First-principles data

compound & space group & theory & result \\
\hline
InGa$_3$PBi$_3$ & No. 25 & SCAN & density of states within about 0.2 eV of the Fermi level 0.123 states/eV per atom \\
Ta$_2$Co$_2$Ag & No. 127 & PET-OMat-S (machine-learned potential) & shear modulus (Hill average) 71.08 GPa; Young's modulus (Hill average) 189.2 GPa; elastic constant C11 254.3 GPa; elastic constant C12 142.5 GPa; elastic constant C13 152.9 GPa; elastic constant C33 279.5 GPa \\
CsKNa$_2$Mg$_4$As$_4$ & No. 107 & PBEsol & formation energy -0.62 eV per atom \\
Fe$_3$Zn$_2$Sn & No. 164 & PBEsol & density 8.831 g/cm³; mean distance to the nearest neighbour 2.503 Å; lattice constant a 4.182 Å; lattice constant c 5.178 Å; mean distance from the Fe site to its first shell of neighbours 2.713 Å \\